Computed values

BaAl2Ge2 (#139), (101) surface plane, 4.0 Å film by EV93 → density of states within about 0.2 eV of the Fermi level 0.145 states/eV per atom
Ta2W (#139), (001) surface plane, 9.8 Å film by r²SCAN+SOC → density of states within about 0.2 eV of the Fermi level 0.640 states/eV per atom
NbPt2 (Immm), (110) surface, 11.4 Å film by WC → density of states within about 0.2 eV of the Fermi level 0.694 states/eV per atom
Au3Ag8, (100) film, about 9 Å thick ({510} on the underlying cubic axes), with Cu for the outermost Ag by DFT (LDA) → density of states within about 0.2 eV of the Fermi level 0.257 states/eV per atom
NdCoGe2 (Cmcm) by PBEsol+SOC → density of states within about 0.2 eV of the Fermi level 1.894 states/eV per atom, largest spin moment on one atom 2.951 μB, largest orbital moment on one atom, in size 2.211 μB
MgIr2Zn6, film with its surfaces parallel to the (11-20) planes, about 7 Å thick ({10-10} on the underlying hexagonal axes), with Cd for the outermost Zn by DFT-PBEsol → density of states within about 0.2 eV of the Fermi level 0.436 states/eV per atom
TiPd2Sn, film with its surfaces parallel to the (100) planes, about 8 Å thick ({110} on the underlying tetragonal axes), with Rh for the outermost Pd by HISS → density of states within about 0.2 eV of the Fermi level 0.441 states/eV per atom, spin polarisation near the Fermi level 16.85 %, largest spin moment on one atom 1.510 μB
Ni5Si (#189), (10-10) surface plane, 14.7 Å film by DFT (LDA) → density of states within about 0.2 eV of the Fermi level 1.538 states/eV per atom
MgLa2Y (#119), (100) surface plane, 12.3 Å film by DFT-HSE06 → density of states within about 0.2 eV of the Fermi level 1.074 states/eV per atom
CaAuAgIn (#216), (110) surface plane, 7.3 Å film by DFT-r2SCAN (remark: doubtful) → density of states within about 0.2 eV of the Fermi level 0.331 states/eV per atom
TiRu2Al (#123), (110) surface plane, 6.4 Å film by DFT-PBEsol → density of states within about 0.2 eV of the Fermi level 0.874 states/eV per atom
WSb2S (#12), (110) surface plane, 15.6 Å film by N12 → density of states within about 0.2 eV of the Fermi level 0.294 states/eV per atom